| crystal | space group | system | method | remark | result |
|---|---|---|---|---|---|
| Cu$_2$SiSe$_4$ (1 0 1) surface | I$\bar{4}$2m | 18.9 Å thin film | HSE06 | doubtful: it includes the strain energy of another functional's geometry | surface energy 0.2 J m⁻² |
| intermetallic ZrTa$_8$Nb$_2$ (0 0 1) surface | C2/m | 14.3 Å thin film | PET-MAD-S 1.6 (machine-learned potential) | - | surface energy 2.7 J m⁻² |
| TaMn$_2$B$_4$ (tantalum manganese boride) | Immm | - | PBEsol | - | net magnetization 0.5 Bohr magnetons per atom |
| intermetallic Cr$_5$Al (0 1 0) surface | Cmmm | 12.1 Å thin film | BLYP | doubtful | WF 4.1 eV |
| Rb$_2$KOCl | Cmcm | - | r2SCAN | - | volume per atom 29 Å³/atom |
| UPtGe (uranium platinum germanide) | Imm2 | (1 0 0) face, 4.3 Å thin film | PBEsol | - | WF 4.1 eV |
| Zn$_5$CdS$_2$SeTe$_3$ | Cm | - | rSCAN | doubtful: it includes the strain energy of another functional's geometry | formation energy per atom -0.7 eV per atom |
| VW4Si10 | Fmmm | - | r2SCAN | - | lattice constant a 4.519 Å; b 7.798 Å; cell parameter along the c axis 22.57 Å; density 8.911 g/cm³; mean nearest-neighbor separation 2.579 Å; shortest interatomic distance 2.553 Å |